First-principles data

With GGA-PBE, we obtain for orthorhombic perovskite LaCrO3 (ferromagnetic (001) planes stacked antiferromagnetically) a magnetization M of 0.00 μB/atom.
Calculations on HfZrCrN3 (space group #156) (with the lattice vectors of HfZrTiN3) with GGA-PBE yield a magnetization M of 0.38 μB/atom.
Calculations on Fe6ZnO8 (space group #225) with r2SCAN meta-GGA yield a magnetization M of 1.47 μB/atom.
Calculations on MnFe3Pt2Co2 (space group #47) with GGA-PBE yield a magnetization M of 1.87 μB/atom.
With DFT-LDA, we obtain for PbFe2O4 (space group Cc) (+2.25% shear strain between [010] and [001]) a magnetization M of 0.00 μB/atom.
With HSEsol, we obtain for Sm2S3 (space group #62) a magnetization M of 2.00 μB/atom.
With DFT-LDA, we obtain for Ba2RuTaO6 (space group #225) a magnetization M of 0.09 μB/atom.
Calculations on Co (space group #225) (uniaxially strained by -1.5% along [110]) with r2SCAN meta-GGA yield a magnetization M of 1.82 μB/atom. In experiments on unstrained Co (fcc, Fm-3m), the saturation moment per atom is 1.7 μB (bulk phase value).
Calculations on Mg8CoNiO10 (space group P1) with PBE+U yield a magnetization M of 0.05 μB/atom.
Calculations on L10 MnNi (pressure: 3 GPa) with GGA-PBE yield a magnetization M of 0.00 μB/atom.
With HSEsol, we obtain for MnSe (space group #194) (uniaxially strained by +1% along [0001]) a magnetization M of 0.00 μB/atom.
Calculations on FeCrSi2 (space group P21) (-1.5% uniaxial strain along [100]) with GGA-PBEsol yield a magnetization M of 0.14 μB/atom.
Calculations on CuIn2GeO6 (space group P-6m2) with LDA+U yield a magnetization M of 0.11 μB/atom.
Calculations on CrTaTe4 (space group #10) (ferromagnetic (100) planes stacked antiferromagnetically) with vdW-DF-cx yield a magnetization M of 0.00 μB/atom.
Calculations on CsCoAs3O9 (space group #1) with r2SCAN meta-GGA yield a magnetization M of 0.21 μB/atom.
Calculations on EuFe6Ga2Ge4 (space group P6/mmm) with PBE+U yield a magnetization M of 0.24 μB/atom.
Calculations on MoCr3O8 (space group #65) (pressure: 1.5 GPa) with GGA-PBEsol yield a magnetization M of 0.66 μB/atom.
With GGA-PBEsol, we obtain for CuNi2O4 (space group Fd-3m) (+1.6% biaxial strain in the (001) plane, other dimensions held) a magnetization M of 0.07 μB/atom.
With vdW-DF2, we obtain for RuFe (space group Cmmm) a magnetization M of 1.69 μB/atom.
With r2SCAN meta-GGA, we obtain for Ag2Ni2OF6 (space group #227) a magnetization M of 0.00 μB/atom.
With GGA-PBEsol, we obtain for MnCoPtPd (space group #25) (uniaxially strained by -1.5% along [100]) a magnetization M of 0.00 μB/atom.
Calculations on AgNiVF6 (space group #150) with PBE+U yield a magnetization M of 0.44 μB/atom.
With GGA-PBEsol, we obtain for MnCoO3 (space group R-3) a magnetization M of 0.00 μB/atom. As measured, it has a saturation moment per atom of 0.144 μB (ilmenite, extrapolated to 0 K and infinite field).
With LAK, we obtain for Mn3TeO6 (space group #148) (remark: not the ground state) a magnetization M of 1.50 μB/atom.
Calculations on YFe3 (space group #166) (biaxial ε∥ = +0.8%, (0001) plane) with GGA-PBE yield a magnetization M of 1.41 μB/atom. Experiment gives unstrained YFe3 (R-3m) a saturation moment per atom of 1.25 μB.
With PBE+D3(BJ), we obtain for VReS3Te (space group #156) a magnetization M of 0.11 μB/atom.
With DFT-LDA, we obtain for FeCoB2 (space group Amm2) a magnetization M of 0.19 μB/atom.
Calculations on Rb2Ni3MnF12 (space group #166) with PBE+U yield a magnetization M of 0.50 μB/atom.
With WC, we obtain for CoPtCuNi (space group #99) a magnetization M of 0.60 μB/atom.
Calculations on DyFeCo4 (space group #187) with GGA-PBEsol yield a magnetization M of 2.12 μB/atom.
Calculations on SrCaMn2Bi4 (space group P4mm) (+2.4% uniaxial strain along [100]) with GGA-PBEsol (remark: not the ground state) yield a magnetization M of 0.98 μB/atom.
Calculations on C15 YFe2 (space group Fd-3m) (-4.5% biaxial strain in the (111) plane, other dimensions held) with GGA-PBE yield a magnetization M of 0.92 μB/atom. Measurements on unstrained YFe2 (Fd-3m) find a saturation moment per atom of 0.967 μB (0 K).